Calculated properties

Crystal  Symmetry  System  Method  Remark  Result
β-Si3N4(0001) surface with 6.0 NH2/nm² and 6.0 NH/nm²  -  reaction N-Ti(NMe2)3* + N2H4 → N-Ti(NMe2)2(NHNH2)* + HNMe2 (co-reactant's ligand exchange; following N-H* + Ti(NMe2)4 → N-Ti(NMe2)3* + HNMe2; the grafted Ti is bonded to one NH of the surface), 1.50 nm² cell  transition-state theory on HSE06-D3(BJ)//r²SCAN+rVV10  r2SCAN+rVV10 missed its lab check on barriers  log10 of the barrier-crossing rate in s⁻¹ per vacant site from the gas phase at 100 °C and 1 Torr -2.7; log10 of the barrier-crossing rate in s⁻¹ per vacant site from the gas phase at 200 °C and 1 Torr -1.8; log10 of the barrier-crossing rate in s⁻¹ per vacant site from the gas phase at 300 °C and 1 Torr -1.1; log10 of the barrier-crossing rate in s⁻¹ per vacant site from the gas phase at 400 °C and 1 Torr -0.6; decadic logarithm of the unimolecular rate constant (s⁻¹) for reaction of the adsorbed complex at 100 °C 1.9; decadic logarithm of the unimolecular rate constant (s⁻¹) for reaction of the adsorbed complex at 200 °C 4.3
amorphous oxide of Ga and Zn in the atomic ratio 5:1  -  Ga atom (bonded to 4 O at 1.81 to 1.95 Å), defect-free, quenched sample 7  r²SCAN with semicore states  such values missed their lab check; a learned potential made the glass  gallium-71 quadrupolar coupling C_Q 30.6 MHz
diamond (carbon)  -  complex formed by a substitutional Al dopant and a substitutional B dopant, charge +1, spin 1/2, about Cs symmetry, nucleus: C with 4 C at 1.50 to 1.56 Å, 1.5 Å from the atom with the most spin, mean of 2 alike  PBEsol on HSE06 geometries  probably depends on the cell's size  isotropic HFCC for ¹³C -3.71 MHz; axial component b of the carbon-13 hyperfine tensor (A∥ = a + 2b) 2.76 MHz; atomic spin population (Voronoi partitioning) 0.017 electrons
wurtzite GaN with Zn on 25% of the cation sites and Sn on 25% of the cation sites  -  stress-free, one quasi-random Ga24Zn12Sn12N48 cell  r²SCAN+rVV10  not checked against measurements; the gap is narrow, which makes responses unsure  kt^2 2.7 %
Mo3Al  Pm-3n  Bi on Al's site, rich limits set by the pure elements or spontaneous vacancies, ignoring other compounds  PBEsol on r²SCAN geometries  not checked against measurements  Bi impurity formation energy in the Mo-rich limit, referenced to bulk Bi 1.76 eV; Bi impurity formation energy in the Al-rich limit, referenced to bulk Bi 2.71 eV
alpha-quartz SiO2  P3221  As on Si's site next to Sn on Si's site, in its lowest form at each charge  DD-r²SCAN  not checked against measurements  P_min (q = +1, EF at VBM), lowest principal value of the elastic dipole tensor Pij (P > 0 for expansion) -3.0 eV; intermediate principal value of the elastic dipole tensor (positive = expansive) for charge state +1, Fermi level at the VBM 2.4 eV; maximum principal elastic dipole, charge +1, EF − E_VBM = 0 (positive for expansion) 5.3 eV
vacancy-compensated Lu-doped Pca2₁ ZrO2, Lu on 6.25% of cation sites and vacancies on 1.56% of O sites  -  (111) film at +2% biaxial strain, one quasi-random Zr30Lu2O63 cell, uniform polarization reversal with oxygen crossing the cation planes, through Pbcm  r²SCAN+rVV10  -  volume per cation site at the transition state 34.31 Å3; calculated bandgap (at the transition state) 3.49 eV
the gas-phase ligand exchange MoCp2Cl2 + AlH3 → MoHCpCl2 + AlH2Cp  -  -  PW6B95-D3(BJ)//ωB97X-D3(BJ)  not checked against measurements; a lower saddle may exist  H(TS) − H(separated reactants) at 298 K for triplet step 1 of 2 15.1 kJ/mol
gaseous RhMeF  -  name: fluoro(methyl)rhodium  binary-encounter-Bethe (BEB) theory on G0W0 levels//ωB97X-D3(BJ)  not checked against measurements  maximum total electron ionization cross section σ_max 11.2 Å²; electron energy at the peak of the ionisation cross section 82 eV
Mo(110), with half a layer of O in threefold hollows (2×1)  -  one impact of a neutral 15 eV Ar atom, incident along the normal, aimed at a point 0.1 Å from the highest atom, which is O, on a line that passes 0.10 Å from O 1.1 Å above the top and 1.65 Å from Mo at the top, slab at 0 K, depths below the host's highest atom, negative above it  r²SCAN molecular dynamics  one trajectory, not a mean  projectile depth after 1.3 fs -4.46 Å; projectile depth after 8.9 fs -3.81 Å; projectile depth after 16.7 fs -3.16 Å; projectile depth after 25.7 fs -2.53 Å; projectile depth after 27.9 fs -2.42 Å; projectile depth after 55.3 fs -1.91 Å
Pb2ZrTiO6  R3m  vanadium (V, which isn't a vacancy) on Pb's site, on the 3a site with 9 O neighbours at a mean 2.77 Å  r²SCAN with HSE06 band edges  a further charge may be stable; this method missed its lab check  most positive stable charge state 3 e
additional rhodium atom in the amorphous HfAl2O5 matrix  -  charge +1, mean over cells  r²SCAN  a learned potential made the glass  Bader charge on the rhodium (Rh) atom before migration 0.49 e; total spin magnetic moment at the initial NEB endpoint 0.0 μB; nearest-neighbour distance of Rh in the initial state of migration 2.05 Å; strain energy of the amorphous host at the initial state of the hop 0.64 eV
distorted cubic TaN(100) without adsorbates  -  N atom (bonded to 2 C and Zr, and to Ta of the surface; N-C 1.47 Å, N-Zr 2.19 Å, N-surface Ta 2.31 Å) of intact adsorbed ZrCp(NMe2)3, coverage 0.65 per nm²  PBEsol ΔSCF on r²SCAN+rVV10 geometries  not checked against measurements; the thin slab distorts; the surface is metastable, as it has a lower form; the slab is probably too thin, so it may be 0.4 eV off  core-level N 1s binding-energy shift (relative to N bonded to 2 C and Zr in gaseous ZrCp(NMe2)3, a mean over 3 such atoms, after adding the adsorbate-free surface's work function) 0.19 eV
2H-tungsten disulfide  P6_3/mmc  W-site Ti, 2H polytype, at the measured lattice, charge 0, atom: W with 6 S at 2.39 to 2.40 Å, 3.2 Å from the defect  r²SCAN  -  ground-state Bader charge of W 1.36 e; defect-induced change in the Bader charge on tungsten 0.00 e
CH3OH(ads) → CH3(ads) + OH(ads) on Ru(0001) at a 1,3-cyclohexadiene precoverage of 1.9 nm⁻²  -  1.59 nm² cell, chd: 1,3-cyclohexadiene  harmonic transition-state theory on optB88-vdW//rev-vdW-DF2  the same calculation in rev-vdW-DF2 missed its lab check on clean surfaces' barriers; a structure isn't fully relaxed  200 °C forward rate constant, log10(k/s⁻¹) 0.0; 300 °C forward rate constant, log10(k/s⁻¹) 2.6; 400 °C forward rate constant, log10(k/s⁻¹) 4.4; lg(k_rev/s⁻¹) at 300 °C, site-normalised, unit coverages -4.6; log10(reaction probability per collision from the gas) at 300 °C, site blocking by the layer ignored -7.4
intermediate of the gas-phase ligand exchange Ru(EtCp)(dmpd) + AlCl3 → Ru(EtCp)Cl + Al(dmpd)Cl2  -  singlet, with both the old and the new bonds; dmpd: 2,4-dimethylpentadienyl  PBE0-D3(BJ)//ωB97X-D3(BJ)  not checked against measurements  H − H(separated reactants) at 298 K -64.6 kJ/mol